{"formula": "α-cristobalite SiO2(101) with 4.9 single silanols per nm²", "case": "Sb atom (in I2Sb; bonded to 2 I, and to O of the surface) of the adsorbed product of the step O-H* + SbI3 → O-SbI2* + HI, coverage 0.61 per nm²", "xc": "PBEsol ΔSCF on r2SCAN+rVV10 geometries", "remark": "not checked against measurements; the product may have lower forms; less sure, as electrons probably drifted into a level that the hole pulls down", "ΔBE(Sb 3d5/2) vs. gas-phase SbI3 (reference Sb bonded to 3 I) [eV]": -0.40}
{"formula": "Ru(0001), with a quarter layer of O in hcp hollows (2×2)", "case": "C atom (in a molecule with no bond to the surface; bonded to 3 H and Si; 3.2 Å above the adsorbate-free surface's top heavy atom; one of 2 alike) of intact adsorbed SiMe3(OMe), coverage 0.99 per nm²", "xc": "r2SCAN on r2SCAN+rVV10 geometries", "remark": "the hole is probably overscreened in this small cell", "Bader charge of C with the core hole (hole charge included) [e]": -1.38, "core-hole-induced increase in the adsorbate's Bader electron count (overestimates CT)": 0.30}
{"formula": "amorphous multicomponent oxide with In, Ga and Zn cations in a mole ratio of 1:3:2", "case": "O atom (neighbours Ga at 1.89 Å (which has 4 O), Zn at 1.93 Å (3 O), Ga at 1.96 Å (5 O); 2.99 Å from the defect) at an O vacancy (charge 0; the missing O was bonded to 2 Ga and 1 Zn; nearest metals Ga at 1.5 Å, Ga at 1.6 Å, Zn at 1.9 Å, Ga at 3.5 Å and Zn at 3.5 Å), broadened by 1 eV, energy scale aligned to the experimental peak of ZnO", "xc": "LAK with a full core hole on r2SCAN geometries", "remark": "not checked against measurements; a learned potential made the glass", "σ_peak (O K-edge absorption, 1st of 4 peaks) [Mb]": 1.18, "maximum cross-section σ_max of O K-edge absorption peak 2 of 4 [Mb]": 0.94, "σ_peak (O K-edge XAS, peak 3 of 4) [Mb]": 0.70, "σ_abs at the 4th of 4 O K-edge maxima [Mb]": 0.40}
{"formula": "zinc-blende GaAs", "case": "Os dopant on a Ga site, M_tot = 1 μ_B at q = 0, M_tot = 2 μ_B at q = -1", "xc": "HSE06 + one-dimensional multiphonon theory", "remark": "the spin is unsure; other routes probably dominate; such values missed their lab check badly, and real capture can be far faster", "direct nonradiative multiphonon electron capture cross section at T = 300 K, initial charge state 0 [cm²]": 1.9e-19, "direct nonradiative multiphonon electron capture cross section at T = 150 K, initial charge state 0 [cm²]": 3.6e-19, "direct nonradiative multiphonon electron capture cross section at T = 450 K, initial charge state 0 [cm²]": 1.3e-19, "electron capture coefficient C_n at 300 K by direct multiphonon capture, initial charge state 0 [cm³/s]": 9e-12, "apparent activation energy for thermally activated electron capture, from σ_n(T) near 300 K, capture at charge 0 [eV]": -0.02}